Computed values

orthorhombic HfCr2Ta3N6 (Pmm2, #25), on the lattice of HfTi2Ta3N6 by r2SCAN → density of states within about 0.4 eV of the Fermi level 0.360 states/eV per atom, spin polarisation near the Fermi level 11.34 %, largest spin moment on one atom 2.723 μB